First-principles data

Ta2Re2STe7 [No. 156] by HSE06 -> magnetic moment per atom 0.29 μB per atom
Ti5Co [P4/mmm] by BLYP (remark: doubtful: the smearing may have much effect on the result) -> magnetic moment per atom 0.00 μB per atom
Fe2B [No. 140], +1.2% equibiaxial strain in (001) by PBEsol -> magnetic moment per atom 1.13 μB per atom; vs measured: unstrained Fe2B (Al2Cu type, I4/mcm): saturation moment per atom 1.28 μB (bulk magnetic measurements)
NpAl3 [Pm-3m], +3% uniaxial strain along [110] by LDA (VWN) (remark: not the ground state) -> magnetic moment per atom 0.96 μB per atom